Compound; Space group; Case; Theory; Remark; Result
NaInGe2O6 pyroxene; -; N substituting for O (2-fold site), on 1 of 24 sublattice sites; DFT (PBEsol); -; net magnetic moment of the simulation cell (spin only) 1 Bohr magnetons
layered LiNbO2; -; B substituting for O, on 1 of 16 sublattice sites; DFT (r2SCAN); -; "net magnetic moment of the simulation cell (spin only) 0.919 Bohr magnetons; highest spin magnetic moment among all atomic sites 0.235 Bohr magnetons"
LiMnSb; P4/nmm; Sn substituting for Sb, 1 in 8; SOGGA; doubtful; "net magnetic moment of the simulation cell (spin only) 0.001 Bohr magnetons; highest spin magnetic moment among all atomic sites 3.874 Bohr magnetons"
rock-salt ZnO; Fm-3m; vanadium substituting for Zn, x_V = 12.5%; mBJ; -; "net magnetic moment of the simulation cell (spin only) 3 Bohr magnetons; highest spin magnetic moment among all atomic sites 2.700 Bohr magnetons"
double perovskite Pb2CoTeO6; C2/m; Ga substituting for Co, on 1 of 4 sublattice sites; DFT (r2SCAN); doubtful: the moment doesn't fit the electron count, so bands are partly filled on this k-mesh; "net magnetic moment of the simulation cell (spin only) 8.815 Bohr magnetons; highest spin magnetic moment among all atomic sites 2.606 Bohr magnetons"
PbZrO3; Imma; Ga substituting for Pb, 1 in 8; DFT (PBEsol); -; net magnetic moment of the simulation cell (spin only) 1 Bohr magnetons
monoclinic ordered AlAs0.5Sb0.5; Pm; Cd substituting for Al (site 5 of 6), x_Cd = 8.33%; DFT (r2SCAN); doubtful: the moment doesn't fit the electron count, so bands are partly filled on this k-mesh; "net magnetic moment of the simulation cell (spin only) 0.554 Bohr magnetons; highest spin magnetic moment among all atomic sites 0.075 Bohr magnetons"
MgZn7S5Te3; Cm; Bi substituting for S (site 4 of 5), 1 in 10; r2SCAN+rVV10; -; "net magnetic moment of the simulation cell (spin only) 1 Bohr magnetons; highest spin magnetic moment among all atomic sites 0.214 Bohr magnetons"